Simulation summary

[a mean-field microkinetic model on rev-vdW-DF2 (worse than guessing on published processes)] thermal ALD of TiN on N/Ti-terminated TiN(100) from TiF4, then (CH3)3CNH2, doses: 10 Pa for 2 s then 100 Pa for 10 s, with 5 s purges (remark: this model missed its lab check; the model lacks some of a nitride's states, so a lack of growth may be false; no growth of TiN; that may be false, as this functional puts deposition too far uphill): net N growth per cycle at 100 °C = 0.00 atoms/nm², net Ti growth per cycle at 100 °C = 0.00 atoms/nm², net N growth per cycle at 200 °C = 0.00 atoms/nm², net Ti growth per cycle at 200 °C = 0.00 atoms/nm², net N growth per cycle at 300 °C = 0.00 atoms/nm², net Ti growth per cycle at 300 °C = 0.00 atoms/nm²